Calculated properties

| formula | case | theory | remark | C_Q (e²qQ/h) of ¹⁷O [MHz] |
|---|---|---|---|---|
| a-InZnO (In:Zn = 2:1) | O atom (bonded to 2 In and 1 Zn at 1.94 to 2.04 Å), defect-free, melt-quenched sample 8 | HSE06 on r2SCAN geometries | such values missed their lab check; a learned potential made the glass | 5.66 |